* LaPtAu (space group C2/m, monoclinic): r²SCAN+rVV10 formation energy -0.99 eV per atom
* tantalum pentaiodide (space group P6$_3$/mmc, hexagonal): optB86b-vdW formation energy -0.34 eV per atom [lab value: TaI5 (phase not stated): formation enthalpy -79.7 kcal/mol (298 K)]
* Mn$_3$Cl$_8$ (space group R-3m, rhombohedral): r²SCAN+rVV10 formation energy -1.46 eV per atom
* Rb2BaHfSi2O8 (space group P-3m1): HSE06 hybrid DFT formation energy -2.87 eV per atom
* FeAl(BO$_3$)$_2$ (space group R-3, rhombohedral): r²SCAN+U formation energy -2.62 eV per atom
* GdRhBi (space group Pnma, orthorhombic): DFT (PBE) formation energy -0.72 eV per atom
* Tl2PtO2 (space group Ibam): r²SCAN+rVV10 formation energy -0.54 eV per atom
* NiPtSe$_2$ (space group P4$_2$/m, tetragonal): r2SCAN meta-GGA formation energy -0.31 eV per atom